DFT results

crystal, symmetry, system, theory, DOS within ~0.4 eV of E_F [states/eV per atom]
orthorhombic TaWRh4Ni2, #38, (1+1) SL, r2SCAN, 0.616
Ti4AlGaO2, P-6m2, 1 + 1 superlattice, r2SCAN+D3(BJ), 0.587